Computed values

crystal & symmetry & functional & enthalpy of formation [eV/atom] & experiment \\
\hline
SrUO4 & R-3m & r²SCAN & -3.45 & formation enthalpy -1989.6 kJ/mol, or -3.4368 eV/atom (α, 298.15 K, critically selected value from earlier measurements) \\
Sr3Ga3N5 & P-1 & r²SCAN & -0.77 & - \\
In$_2$Te$_2$S & Imm2, #44 & r²SCAN+rVV10 & -0.49 & - \\
ZnFeCrO4 & Imma & r²SCAN+U & -1.98 & - \\
Sr$_5$TeSe$_4$ & I4/m, #87 & r²SCAN+rVV10 & -2.30 & - \\
AgCuVO$_4$ & Pnma, #62 & r²SCAN & -1.53 & - \\
RbAgUS$_3$ & Cmcm, #63 & r²SCAN+rVV10 & -1.40 & - \\
DyTaO$_4$ & C2/c, #15 & r²SCAN & -3.58 & - \\
Ag$_2$CdGeTe$_4$ & I$\bar{4}$2m, #121 & r²SCAN+rVV10 & -0.17 & - \\
Ba2InO3Cl & P4/nmm & r²SCAN & -2.59 & - \\
Cs$_2$H$_2$P$_2$O$_7$ & C2/c, #15 & r²SCAN & -2.15 & - \\
Sr$_2$Cu$_3$O$_4$Br$_2$ & I4/mmm, #139 & r²SCAN & -1.67 & - \\